Computed values

BSe (F-43m) / rev-vdW-DF2 / theoretical bandgap: 0.00 eV
MgPbSe₂ (Pmmn), +1.5% shear deformation between [010] and [100] / mBEEF / theoretical bandgap: 1.48 eV
CAuClSe (Cmcm), under biaxial strain of -1.5% in the (010) plane / r²SCAN0 / theoretical bandgap: 3.79 eV
Al₄Nb₃ (I4/mmm) / MS0 / theoretical bandgap: 0.00 eV